First-principles data

compound  method  result
TaC on 2.5 nm HfO2 and 0.5 nm SiO2, oxygen plane with 3 C, second plane with 2 N  GGA-PBE  interface separation work (W_sep) 7.83 J/m^2
Hf3Si5/Si (1/3 Zn in plane 1, doping 3 × 10²⁰ cm⁻³)  Ours   (LDA)  interface separation work (W_sep) 2.52 J/m^2; Fermi level depth in the slab's bands 0.00 eV; decimal logarithm of the specific contact resistivity ρ_c on the n-doped semiconductor -9.25 Ω cm²; log10 specific contact resistivity, p-type -8.86 Ω cm²
type-B CoSi2/Si interface with 1/3 ML B in plane 2 and a doping concentration of 3 × 10²⁰ cm⁻³  GGA-PBEsol  interface separation work (W_sep) 3.00 J/m^2
A-type NiSi2/Si at a doping level of 3 × 10²⁰/cm³  Ours   (PBE)  interface separation work (W_sep) 2.25 J/m^2; Fermi level depth in the slab's bands 0.00 eV; log10 specific contact resistivity, p-type -8.89 Ω cm²
WC/HfO2 (2.6 nm)/SiO2 (0.4 nm) with 1 Y in the cap plane and 2 N in the oxygen plane  PBEsol rigid separation  interface separation work (W_sep) 6.93 J/m^2
Al/Si(110)  GGA-PBEsol  interface separation work (W_sep) 2.35 J/m^2
TiC–HfO2–SiO2 heterostructure with 1.8 nm of HfO2, 0.7 nm of SiO2, an oxygen plane hosting 3 N and a contact plane hosting 4 Hf  GGA-PBEsol  interface separation work (W_sep) 8.60 J/m^2
Σ7(21-30) titanium bicrystal with two Re impurity atoms at the interface  GGA-PBE  interface separation work (W_sep) 3.75 J/m^2; grain-boundary segregation energy E_seg -1.13 eV per solute; segregation energy of the most weakly bound solute -1.29 eV